First-principles data

1. post-reactive complex in the gas-phase abstraction reaction of Al(CH₃)₂Cl with NH₂ to give Al(CH₂)(CH₃)Cl and NH₃, 2S+1 = 2: ωB97X-D3(BJ) S − S(separated reactants) at 298 K and 1 bar -135.9 J/(mol K), r_Al–N (extra reactant–reactant bond) 2.05 Å, Al-N Mayer bond order (extra bond between the reactants) 0.52, Hirshfeld partial charge summed over the first reactant's atoms -0.15 e, net unpaired spin population on the atoms from the first reactant 0.98
2. gallium zinc oxide (amorphous, 1 Ga per 2 Zn), O atom (neighbours Zn at 1.87 Å (which has 4 O), Ga at 1.91 Å (3 O), Zn at 2.00 Å (4 O), Zn at 2.14 Å (5 O); 2.58 Å from the defect) at an O vacancy holding one H (charge -1; as H on metal; the missing O was bonded to 1 Ga and 3 Zn; nearest metals Zn at 1.7 Å, Ga at 1.9 Å, Zn at 1.9 Å, Zn at 2.0 Å and Zn at 3.5 Å): LAK on r2SCAN geometries (remark: such values missed their lab check; a learned potential made the glass; it may ionize in a larger cell; metals trap two of the electrons, and in HSE06 such forms are almost never as stable as charge +1) ¹⁷O C_Q -3.09 MHz, quadrupole asymmetry parameter η 0.81
3. solid CuGa2(C5H10O2)2(tBu)4 (C5H10O2 has SMILES CC(C)(C[O-])C[O-]), molecular crystal, space group P-1, 3 formula units per primitive cell, an ordered model of a disordered crystal: r2SCAN+rVV10//rev-vdW-DF2 (remark: the same calculation in rev-vdW-DF2 missed its lab check on differences between like compounds) ΔE_sub (static, no vibrations) 150.8 kJ mol⁻¹, estimated sublimation enthalpy ΔH_sub at 298 K (static ΔE_sub − 2RT) 145.8 kJ mol⁻¹
4. formation of TiF₃(OP(O)(OH)₂) and Si(OH)₄ from TiF₃(OSi(OH)₃) and H₃PO₄ in water, solutes in molecular (undissociated) form, 1 M in pure water, implicit solvation only: PBE0-D3(BJ)/SMD//B3LYP-D4 (remark: checked against only a few measurements) Gibbs free energy of reaction at 25 °C 9.4 kJ mol⁻¹
5. aqueous cleavage of the Ge-O bond of Ge(GeH3)(OH)2-OGeH3 (a cluster model of germanium's native oxide) by H2O2 (keeping its O-O bond), associative alternative to the lowest reaction path identified, at 1 M etchant with 3 more explicit waters: PBE0-D3(BJ)/SMD//B3LYP-D4 (remark: this method missed its lab check) ΔG‡(25 °C, largest rise from reactants or any earlier minimum) 80.8 kJ mol⁻¹
6. amorphous GeO2, one NH3 molecule, at one cell's lowest site, centred 2.45 Å from the nearest atom of the undisturbed glass, closest contact H to O 1.96 Å: PBE0-D3(BJ) on r2SCAN+rVV10 geometries (remark: not checked against measurements; a learned potential made the glass) incorporation energy E_inc (free-gas reference, negative means bound) -1.24 eV
7. clean Ru(0001), ordered monolayer of C6H6O (R-OH → RO* + ½ H2, R = phenyl), Γ = 3.97 molecules nm⁻², 2/cell: BEEF-vdW on rev-vdW-DF2 geometries (remark: not checked against measurements) surface work function prior to functionalisation 5.24 eV
8. Al2SbAs [P-4m2], interstitial Cr, an ordered alloy: hybrid DFT (HSE06) (remark: a lower state may be missing; a further charge may be stable; this method missed its lab check) minimum stable charge state 0.00 e
9. amorphous indium gallium zinc oxide with an atomic ratio of In:Ga:Zn = 3:2:1, O atom (bonded to 2 In and 1 Ga; 2.73 Å from the defect) at an O vacancy holding two H (charge 0; as two H on metals; the missing O was bonded to 2 In and 2 Ga; nearest metals Ga at 1.6 Å, Ga at 1.9 Å, In at 2.9 Å, In at 3.4 Å and In at 3.5 Å): LAK on r2SCAN geometries (remark: such values missed their lab check; a learned potential made the glass; includes a lasting rearrangement of the glass) ¹⁷O C_Q 5.80 MHz
10. low-density amorphous InGaZnO₄ (4.75 g/cm³), O atom (bonded to 2 Ga and 1 Zn; 2.76 Å from the defect) at an O vacancy holding one H (charge -1; as H on metal; the missing O was bonded to 2 In, 1 Ga and 1 Zn; nearest metals In at 1.7 Å, Ga at 2.0 Å, In at 2.4 Å, Zn at 2.7 Å and Zn at 3.4 Å): DFT (r2SCAN) (remark: such values missed their lab check; a learned potential made the glass; it may ionize in a larger cell; metals trap two of the electrons, and in HSE06 such forms are almost never as stable as charge +1) ¹⁷O C_Q 5.10 MHz, quadrupole asymmetry parameter η 0.75
11. indium zinc oxide (amorphous, 1 In per 2 Zn), O atom (bonded to 4 Zn at 1.98 to 2.02 Å), pristine, quenched model 5: r2SCAN with semicore states (remark: such values missed their lab check; a learned potential made the glass) ¹⁷O C_Q -2.49 MHz
12. pristine AlN(101̄0), surface N atom (bonded to 2 Al, and to C of the adsorbate; 0.1 Å above the adsorbate-free surface's top heavy atom; one of 2 alike) beside reacted hexafluorobutadiene (split into 3 × F (on Al) and C4F3 (on Al and N)), surface concentration Γ = 1.08 nm⁻²: PBEsol ΔSCF on r2SCAN+rVV10 geometries (remark: its lab check passed, but had no case like this; other products may be lower) binding energy Eb of the nitrogen 1s level with respect to the vacuum level of the surface without adsorbates (calibrated to one measured line) 403.26 eV, XPS chemical shift of N 1s from the substrate component 1.91 eV
13. nitrogen dangling bond with two Si neighbours and one Ga neighbour plus an added F atom, near the interface of Si₃N₄ grown on the polar faces of Al₀.₂₅Ga₀.₇₅N, 1.1 Å into amorphous Si₃N₄ from interface 1 (metal-polar Al₀.₂₅Ga₀.₇₅N(0001)/Si₃N₄): TASK (remark: one site in one model; a lower structure may be missing; the passivant doesn't stay bonded at the defect; the defect moves or rebonds away from this site; the same calculation in HSE06 missed its lab check) energy of the -1/-2 transition level relative to the valence-band edge of Al₀.₂₅Ga₀.₇₅N 2.01 eV
14. ZrB₂ [P6/mmm], dissolved Ti, rich limits from the elemental reference phases or the onset of spontaneous vacancy formation, neglecting secondary compound phases: DFT (r2SCAN) (remark: not checked against measurements; may not be converged with the cell's size; this route is in doubt) equilibrium activation energy for diffusion by the interstitial mechanism, relative to its most stable site (Zr-rich limit) 11.58 eV, equilibrium activation energy for diffusion by the interstitial mechanism, relative to its most stable site (B-rich limit) 14.78 eV
15. HfO2 [Pca21], N on O's site, on the O site with 4 Hf neighbours at a mean 2.18 Å, net spin 0 μB at charge +7 and 1 μB at charge +6: DD-r2SCAN (remark: it has rearranged away from the named sites; a lower electronic state was found; one charge is never the lowest (negative U); an unsure charge correction; a lower structure may be missing; such values missed their lab check) vertical emission energy for radiative electron capture at charge state +7 1.21 eV, vertical excitation energy from the VBM to the defect level, initial charge state +7 5.67 eV
16. ordered Ga₀.₈₇₅Al₀.₁₂₅As [F4̄3m], gallium-site rhodium, atomically ordered alloy, substitution at the 4a Wyckoff site, 4 neighbouring As atoms, average site–As distance 2.46 Å, atoms exchanged with the pure elements: r2SCAN with HSE06 band edges (remark: not checked against measurements) defect formation energy with EF halfway between the VBM and CBM 2.00 eV, most stable charge state with the Fermi level at midgap 0.00 e
17. Si-I, pair made of arsenic at a substitutional site and sulfur at a substitutional site, charge 0, spin 1/2, about Cs symmetry, nucleus: Si with 1 S at 2.28 Å and 3 Si at 2.33 to 2.36 Å, 3.95 Å from the atom with the most spin: hybrid DFT (HSE06) (remark: the cell is far too small for this state) net spin within the atom's Voronoi cell 0.078 electrons, site-projected net spin of s character (PAW sphere) 0.003 electrons, p-projected spin magnetization within the atom's PAW sphere 0.024 electrons, Nd↑ − Nd↓ in the atom's PAW sphere 0.001 electrons
18. amorphous Ga-Zn oxide (Ga:Zn = 2:1), O atom (neighbours Ga at 1.87 Å (which has 4 O), Ga at 1.93 Å (5 O), Zn at 1.94 Å (4 O); 2.36 Å from the defect) at interstitial H (charge -1; as H on metal; nearest metals Ga at 1.5 Å, Zn at 2.2 Å, Ga at 2.7 Å, Ga at 3.2 Å and Zn at 3.7 Å): DFT (r2SCAN) (remark: not checked against measurements; a learned potential made the glass; usually not the lowest form at this charge; without the cell's charged background, about 0.2 eV higher per unit of positive charge; with the core hole its sign may differ) O 1s binding energy shift without final-state effects, relative to the O average in the defect-free film -0.31 eV, ΔEB(O 1s, initial state) with respect to the same site in the defect-free cell -0.89 eV
19. the reaction Si2H6* → SiH3SiH2* + H* on Ir(211) precovered with 12.8 F per nm², 1.09 nm² cell: harmonic transition-state theory on r2SCAN+rVV10//rev-vdW-DF2 (remark: the same calculation in rev-vdW-DF2 missed its lab check on clean surfaces' barriers; the layer rearranges into a higher form than its reference, and a lower one may exist; a pose with a barely broken bond is lower; an adsorbed state may be short-lived; it may split as it lands; the barrier may be too low, as DFT didn't follow the whole path; an earlier saddle may be higher) log10 kf(200 °C) in s⁻¹ 11.6, log10 kf(300 °C) in s⁻¹ 11.9, log10 kf(400 °C) in s⁻¹ 12.1
20. amorphous SiO₂ with 4.1 OH/nm², band of the Si-O stretch of O bonded to Hf and Si (one mode per cell) at the reacting site before the step O-H* + O-HfCl3* → (O)2HfCl2* + HCl (earlier: HfCl4 binds at O-H and loses Cl as HCl), simulation cell of 1.5 nm²: rev-vdW-DF2 (remark: such values missed their lab check in r2SCAN+rVV10; one small patch, and a learned potential made the glass) harmonic vibrational frequency 1049 cm⁻¹
21. gas-phase oxidative addition RhCp + HBr → RhHCpBr: ωB97X-D3(BJ) distance in the product between the formerly bonded Br and H atoms 2.75 Å, Mayer bond order between the formerly bonded Br and H atoms in the product 0.03, length of the newly formed Rh–Br bond in the product 2.37 Å, Mayer's bond order for the new rhodium-bromine bond in the reaction product 0.89, length of the newly formed Rh–H bond in the product 1.55 Å, Mayer's bond order for the new rhodium-hydrogen bond in the reaction product 0.90
22. amorphous indium gallium zinc oxide with an atomic ratio of In:Ga:Zn = 3:1:2, nearest metal to an H on metal at an O vacancy holding two H (charge 0): HSE06 ΔSCF on r2SCAN geometries (remark: not checked against measurements; a learned potential made the glass; some sites include a lasting rearrangement of the glass) Zn 2p BE shift vs. the defect-free film's Zn mean (average of 5 Zn sites) 0.00 eV, minimum Zn 2p core-level shift (CLS) across 5 Zn sites, referenced to the mean Zn binding energy in the defect-free film -0.35 eV, shift in Zn 2p core-electron binding energy (ΔCEBE) from the Zn average of the film without defects, maximum of 5 zinc sites 0.49 eV, 1-sigma scatter of the Zn 2p core-electron binding energy shift (ΔCEBE) across 5 sites where the atom concerned is zinc 0.30 eV
23. CH₃Cl on Al-terminated D0₂₃-ZrAl₃(110): r2SCAN+rVV10//rev-vdW-DF2 (remark: the same calculation in rev-vdW-DF2 missed its lab check on binding energies) harmonic ΔG_ads at 200 °C, 10 Pa 0.64 eV, harmonic ΔG_ads at 300 °C, 10 Pa 0.84 eV, harmonic ΔG_ads at 400 °C, 10 Pa 1.04 eV
24. amorphous In-Ga oxide (In:Ga = 1:2), O atom (neighbours Ga at 1.91 Å (which has 4 O), Ga at 1.95 Å (4 O), In at 2.15 Å (5 O); 1.7 Å from the defect) at an O vacancy (charge +2; the missing O was bonded to 1 In and 2 Ga; nearest metals Ga at 1.8 Å, In at 2.1 Å, Ga at 2.6 Å, Ga at 3.2 Å and In at 3.3 Å): HSE06 on r2SCAN geometries (remark: such values missed their lab check; a learned potential made the glass; includes a lasting rearrangement of the glass) ¹⁷O C_Q 6.31 MHz, quadrupole asymmetry parameter η 0.56
25. alpha-Al₂O₃, pair made of aluminum-site germanium and aluminum-site magnesium, charge -1, spin 1/2, about C3 symmetry, nucleus: Al with 6 O at 1.83 to 1.99 Å, 2.83 Å from the atom with the most spin, mean of 3 alike: hybrid DFT (HSE06) (remark: this charge is never the stable one; the isotropic part lacks core polarization) ²⁷Al Fermi contact coupling A_iso -4.22 MHz, ²⁷Al dipolar hyperfine coupling b (A∥ = a_iso + 2b) 0.48 MHz
26. amorphous In-Ga-Zn oxide (In:Ga:Zn = 1:4:1), O atom (neighbours Ga at 1.91 Å (which has 5 O), Ga at 1.97 Å (6 O), Ga at 2.02 Å (5 O), Zn at 2.17 Å (5 O)), defect-free, quenched sample 7: LAK ΔSCF on r2SCAN geometries (remark: not checked against measurements; a learned potential made the glass) O 1s core-level binding energy shift relative to the O average in the defect-free film -0.69 eV
27. trisilylamine adsorbed on hydroxylated β-Ga2O3(010), with 5.8 terminal OH and 5.8 bridging OH per nm², non-dissociative adsorption, θ = 0.73 nm⁻²: r2SCAN+rVV10 shortest non-bonded adsorbate H to surface Ga distance 2.23 Å, largest change in Si–H bond distance upon adsorption -0.010 Å, largest change in Si–N bond distance upon adsorption 0.010 Å
28. gaseous BMe(NMe2)2, name: bis(dimethylamino)(methyl)borane: binary-encounter-Bethe (BEB) theory on G0W0 levels//ωB97X-D3(BJ) (remark: not checked against measurements) electron energy at the peak of the ionisation cross section 73 eV
29. zinc-blende AlP [F-43m], Br on P's site, with the pure elements as reservoirs: hybrid DFT (HSE06) (remark: not checked against measurements) defect formation energy with EF halfway between the VBM and CBM 1.13 eV, most stable charge state with the Fermi level at midgap 2 e, formation energy (charge +2, Fermi level at VBM) -1.16 eV, formation energy (charge +1, Fermi level at VBM) 0.67 eV, formation energy (charge 0, Fermi level at VBM) 2.85 eV
30. hexagonal GaN, pair made of gallium-site lithium and the fluorine interstitial, total spin moment of 1 μB in the -2 charge state and 0 μB in the -3 charge state: HISS (remark: the pair isn't bound at some charges) configuration-coordinate difference ΔQ between the q = -2 and q = -3 equilibrium geometries 2.58 amu^½ Å, maximum displacement of any atom between the q = -2 and q = -3 geometries 0.36 Å
31. amorphous indium gallium zinc oxide with an atomic ratio of In:Ga:Zn = 10:1:1, 10 non-hydroxyl O atoms (those within 4 Å of the defect) at interstitial H (charge -1; as a hydroxyl; nearest metals In at 2.4 Å, In at 2.5 Å, In at 2.7 Å, In at 2.9 Å and Ga at 3.2 Å): DFT (r2SCAN) (remark: not checked against measurements; a learned potential made the glass; it may ionize in a larger cell; metals trap two of the electrons, and in HSE06 such forms are almost never as stable as charge +1; includes a lasting rearrangement of the glass; without the cell's charged background, about 0.2 eV higher per unit of positive charge) mean initial-state ΔEB(O 1s) relative to the same atoms with no defect -0.06 eV
32. 4H-SiC, molybdenum interstitial, 4H polytype, charge +3, spin 3/2, about C3v symmetry, nucleus: Si with 4 C at 1.88 to 1.91 Å, 3.69 Å from the atom with the most spin, mean of 3 alike: PBEsol on HSE06 geometries (remark: the ground state is unsure; the isotropic part lacks core polarization) A_iso(²⁹Si) -3.45 MHz, ²⁹Si anisotropic hyperfine parameter b (with A∥ = a + 2b) -0.59 MHz